Calculated properties

Within LAK, monoclinic Hf3CN2 (C2/m) is found to have a density of states within about 0.4 eV of the Fermi energy of 0.229 states/eV per atom.